DFT results

| Crystal | Space group | Method | Average ε∞ | Direction-averaged n(0) | Extraordinary minus ordinary refractive index |
|---|---|---|---|---|---|
| KTlI₂ | R3m, rhombohedral | AM05 | 3.875 | 1.969 | -0.002 |